DFT results

Task: estimate the PW91 result for HfSnS4 (C2/m, monoclinic) (remark: doubtful: it includes the strain energy of another functional's geometry).
Answer: formation energy -0.91 eV per atom

Task: estimate the DFT-PBEsol result for RbHg2 (Imma, orthorhombic).
Answer: formation energy -0.26 eV per atom